8H-cadmium(II) iodide [P3m1, trigonal], Te-for-I substitution (TeI) (site 2 of 8), 1 in 24 by r2SCAN+D3(BJ) -> net spin moment of the cell 1 μB, largest spin moment on one atom 0.488 μB
Rb$_2$PbSn$_2$Se$_4$ [C2/m, monoclinic] by PET-OMat-S (machine-learned potential) -> energy of formation -0.73 eV/atom
La3Al4Ge2 [C2/m], Sn substituting for Ge, 1 in 6 by PBEsol -> density of states within about 0.4 eV of the Fermi level 0.406 states/eV per atom
Ti2NbZn [I4/mmm] by HSE06 -> calculated band gap 0.00 eV
Ru$_2$Rh$_3$Co$_5$ [P3m1, trigonal] by PET-OMat-S (machine-learned potential) -> energy of formation 0.07 eV/atom
Cr2Ag2SbS6 [C2/m] by PBEsol -> lowest optical phonon at the zone centre (negative if imaginary) 18.45 cm⁻¹
Ag$_3$Cu$_4$ [Cm, monoclinic] by EAM (force field) -> lowest optical phonon at the zone centre (negative if imaginary) 75.90 cm⁻¹
GeSi$_5$ [P2/c, monoclinic], neutral Si-on-Ge antisite (SiGe), 48-atom cell by LDA -> calculated widest gap near the Fermi level 0.538 eV, calculated gap between filled and empty levels 0.538 eV